Calculated properties

r2SCAN meta-GGA run on La₃Cd₂ (I4/mmm, tetragonal) finished: density of states within about 0.4 eV of the Fermi level = 1.091 states/eV per atom, highest zone-centre vibration of the computed cell = 115.7 cm⁻¹
DFT (PBEsol) run on In₂GaAsPSb (Cm, monoclinic), shear strain of +3.38% between the [100] and [010] directions finished: energy relative to the unstrained cell = 2.213 meV/atom, shear stress = 0.772 GPa
MACE-MPA-0 (machine-learned potential) run on Cu₂NiSiO₄ (P2/m, monoclinic), uniaxial ε_[001] = +1.6%, ε_⊥ = 0 (remark: without LO-TO splitting) finished: highest zone-center phonon frequency = 688 cm⁻¹
DFT (PBEsol) run on MgZnO2 (I41/amd) finished: lowest optical phonon at the zone centre (negative if imaginary) = 157.1 cm⁻¹